## V4Se7S [P3m1], AFM, alternating (0001) planes
MS-PBEl results
remark: doubtful: it includes the strain energy of another functional's geometry
energy relative to the ferromagnetically initialized configuration: -1.28 meV per V atom

## cadmium vanadium fluoride (CdVF6) [Fm-3m], nonmagnetic calculation
r²SCAN results
remark: doubtful: it includes the strain energy of another functional's geometry
energy relative to the ferromagnetically initialized configuration: 388.5 meV per V atom

## vanadium platinum sulfide (VPt2S6) [R-3], AFM, alternating (0001) planes
mBEEF results
remark: doubtful: it includes the strain energy of another functional's geometry
energy relative to the ferromagnetically initialized configuration: 14.82 meV per V atom

## ZrV2Se4Te2 [P3m1], AFM, alternating (10-10) planes
r2SCAN+rVV10 results
remark: doubtful: it includes the strain energy of another functional's geometry
energy relative to the ferromagnetically initialized configuration: 42.67 meV per V atom

## V2GeO6 [C2/m], AFM, alternating (010) planes
MS-B86bl results
remark: doubtful: it includes the strain energy of another functional's geometry
energy relative to the ferromagnetically initialized configuration: 12.41 meV per V atom

## TaWV2S8 [Pmm2], spins alternating (010) planes
BEEF-vdW results
remark: doubtful: it includes the strain energy of another functional's geometry
energy relative to the ferromagnetically initialized configuration: -0.81 meV per V atom

## MgVO3 [R-3], spins alternating (10-10) planes
r2SCAN-L results
remark: doubtful: it includes the strain energy of another functional's geometry
energy relative to the ferromagnetically initialized configuration: -68.21 meV per V atom

## intermetallic Ta5VPt2 [P-4m2], nonmagnetic calculation
TM results
remark: doubtful: it includes the strain energy of another functional's geometry
energy relative to the ferromagnetically initialized configuration: 15.64 meV per V atom

## V3S2Te4 [P3m1], spins alternating (11-20) planes
r2SCAN+rVV10 results
remark: doubtful: it includes the strain energy of another functional's geometry
energy relative to the ferromagnetically initialized configuration: 85.83 meV per V atom

## V2Sn2S3Se5 [P3m1], no spin
r2SCAN+D3(BJ) results
remark: doubtful: it includes the strain energy of another functional's geometry
energy relative to the ferromagnetically initialized configuration: 342.8 meV per V atom

## V2Pt2Se7Te [P3m1], spins alternating (10-10) planes
HSE06+D3(BJ) results
remark: doubtful: it includes the strain energy of another functional's geometry
energy relative to the ferromagnetically initialized configuration: -2.47 meV per V atom

## indium vanadium fluoride (In2VF6) [C2/m], AFM, alternating (001) planes
BEEF-vdW results
remark: doubtful: it includes the strain energy of another functional's geometry
energy relative to the ferromagnetically initialized configuration: -2.37 meV per V atom